Computed values

* trigonal Cd2HgZnTe4 (P3m1), P3m1 order with 20% unlike pairs: SevenNet-l3i5 (machine-learned potential) volume 35 Å³/atom